Simulation summary

| Crystal | Space group | Method | Nb 4d projected DOS at the Fermi level (states/eV per Nb atom) | Cr 3d projected DOS at the Fermi level (states/eV per Cr atom) | Ga 4s projected DOS at the Fermi level (states/eV per Ga atom) | Ga 4p projected DOS at the Fermi level (states/eV per Ga atom) | C 2p projected DOS at the Fermi level (states/eV per C atom) |
|---|---|---|---|---|---|---|---|
| Nb3CrGa2C2 | P3m1 | r²SCAN | 0.71 | 0.62 | 0.008 | 0.11 | 0.060 |